| formula | symmetry | case | functional | IP [eV] |
|---|---|---|---|---|
| CaAlSiN3 | P21 | (10-1) surface, ending in N over Si, from the bulk band edges | r2SCAN meta-GGA | 4.19 |